DFT-PBE predicts that the (001) CoCu surface (P2/m, monoclinic) (12.1 Å thin film) has a magnetic moment per atom of 0.80 μB/atom.
DFT-PBE gives the (110) CsCl-type CoFe surface (10.1 Å thin film) a magnetic moment per atom of 2.25 μB/atom.
DFT-PBEsol gives a (101) film of NiFe (about 10 Å thick ({111} on the underlying cubic axes), with Al for the outermost Fe) a magnetic moment per atom of 0.94 μB/atom.
DFT-PBE predicts that a sheet of SnCr2SiSe6 has a magnetic moment per atom of 0.60 μB/atom.
DFT-PBEsol gives the (100) Pt2Ni3 surface (C2/m, monoclinic) (11.2 Å thin film) a magnetic moment per atom of 0.61 μB/atom.
DFT-PBEsol predicts that a (111) slab of MnNi3 (~8 Å thick, outermost Ni replaced by Co) has a magnetic moment per atom of 1.68 μB/atom.
vdW-DF-cx gives the (110) surface of CoCuAl2 (P4/mmm) (10.2 Å film) a magnetic moment per atom of 0.10 μB/atom.
DFT-PBE predicts that the (0001) Mn3Sn surface (P6_3/mmc, hexagonal) (6.5 Å thin film) has a magnetic moment per atom of 1.60 μB/atom.
DFT-PBEsol gives FeRuZnGe (I4/mmm) a magnetic moment per atom of 0.37 μB/atom.
RPBE gives a (001) film of FeB (about 7 Å thick, with Al for the outermost B) a magnetic moment per atom of 0.63 μB/atom.
revTPSS predicts that In2NbVO6 (R-3, rhombohedral) has a magnetic moment per atom of 0.18 μB/atom.
DFT-r2SCAN predicts that the (111) L12 Fe3Pd surface (Pm-3m, cubic) (4.3 Å thin film) has a magnetic moment per atom of 2.41 μB/atom.